| Compound | Space group | Case | Theory | Relative energy vs. the R3m ordering with 40% heteroatomic pairs [meV/atom] |
|---|---|---|---|---|
| Ga2AlB2As5 | R3m | R3m order with 10% unlike pairs | PBEsol | 1.305 |